With DFT (PBEsol), we obtain for Al₃GaO₆ (Cm) (-0.75% biaxial strain in the (001) plane) a lattice constant a of 11.87 Å, a b lattice parameter of 2.938 Å, a unit-cell edge length c of 5.705 Å, a theoretical density of 4.240 g/cm³, an average nearest-neighbor distance ⟨dNN⟩ of 1.798 Å and a shortest O–neighbor distance in the first coordination shell of 1.760 Å. Calculations on TaNbO5 (Pmn21) with DFT (PBE) yield a lattice constant a of 3.858 Å, a b lattice parameter of 3.950 Å, a unit-cell edge length c of 13.06 Å, a theoretical density of 5.902 g/cm³ and an average nearest-neighbor distance ⟨dNN⟩ of 1.885 Å.